DFT results

[SG4] AuSi4P2 (space group C2/m): enthalpy of formation = -0.01 eV per atom
[GAM] Cs₂CuAuCl₆ (space group I4/mmm, #139): enthalpy of formation = -1.12 eV per atom